Computed values

| crystal | space group | method | remark | net magnetic moment μ [μB per atom] | experimental value |
|---|---|---|---|---|---|
| Li2MgTl | #225 | r2SCAN+rVV10 | - | 0.0 | - |
| AlN (aluminum nitride) | #225 | r2SCAN meta-GGA | - | 0.0 | - |
| Co2Hf2In5Zr2 | #10 | r2SCAN meta-GGA | - | 0.0 | - |
| NaAl(CO3)(OH)2 (dihydroxyaluminum sodium carbonate) | #74 | r2SCAN meta-GGA | - | 0.0 | - |
| Ba3O7Ta2 | #139 | r2SCAN+rVV10 | - | 0.0 | - |
| GaPt2Sb | #187 | r2SCAN meta-GGA | - | 0.0 | - |
| C2Hf3Pb | #194 | r2SCAN meta-GGA | - | 0.0 | - |
| AgCd2InS4 | Pmn21 | HSE06+D3 | - | 0.0 | - |
| Al8BCu16In7S16Se16 | #1 | r2SCANh | - | 0.0 | - |
| BN3Ti6 | #11 | r2SCAN meta-GGA | the magnetic order is undecided | 0.0 | - |
| MnPt7N16 | R-3 | r2SCAN meta-GGA | - | 0.0 | - |
| BiLa3Ni3 | #63 | r2SCAN+rVV10 | - | 0.0 | - |
| BaS3Sn | #62 | HSE06 hybrid DFT | - | 0.0 | - |
| InO6Y3 | #73 | r2SCAN+rVV10 | - | 0.0 | - |
| GeK2OS2 | #36 | r2SCAN meta-GGA | - | 0.0 | - |
| AuBr3 | P21/c | r2SCAN+rVV10 | - | 0.0 | - |
| Ag18FeN6Se5O18 | P3 | r2SCAN meta-GGA | the magnetic order is undecided | 0.0 | - |
| FeB2 (iron diboride) | #62 | r2SCANh | - | 0.0 | - |
| AuRhSn2 | #164 | r2SCAN meta-GGA | - | 0.0 | - |
| S5Sc6Si | #12 | r2SCAN+rVV10 | - | 0.0 | - |
| Ti3Cu4Al2 | Cmcm | r2SCAN meta-GGA | - | 0.5 | - |
| N5ScTi4 | #12 | r2SCAN meta-GGA | - | 0.0 | - |
| B19 IrW | #51 | DFT (PBEsol) | - | 0.0 | - |
| Al2Cd | #164 | r2SCAN meta-GGA | - | 0.0 | - |
| MnO16Sn7 | #71 | r2SCANh | - | 0.0 | - |
| Ga4Ni3Sr3 | #160 | r2SCAN meta-GGA | - | 0.0 | - |
| Mg15S8Se16SnZn8 | #1 | r2SCANh | - | 0.0 | - |
| MnFeCoNi | F-43m | r2SCAN meta-GGA | - | 2.4 | MnFeCoNi (fcc, Fm-3m): saturation moment per atom 0.19 μB (as-cast, not at 0 K) |
| CaO3Sn2 | #62 | r2SCAN meta-GGA | - | 0.0 | - |
| O48Si16TiW7 | #5 | r2SCAN+U | the magnetic order is undecided | 0.2 | - |
| FeTa8 | #139 | r2SCAN meta-GGA | the magnetic order is undecided | 0.0 | - |
| Li (lithium) | #225 | r2SCAN meta-GGA | - | 0.0 | - |